Computed values

The band of the antisymmetric N-C stretch of CH3 bonded to N (3 modes per cell) at the reacting site after the step Mg-O-H* + Hf(NMe2)4 → Mg-O-Hf(NMe2)3* + HNMe2 (earlier: MgCp2 binds at O-H and loses Cp as CpH, then H2O replaces the grafted group's Cp with OH, releasing CpH) on α-cristobalite SiO2(101) with 4.9 single silanols per nm² (1.6 nm² cell) was studied in DFT (PBEsol) (remark: not checked against measurements; the product may have lower forms), where its infrared intensity (per cell, field normal to the surface) equals 38 km/mol.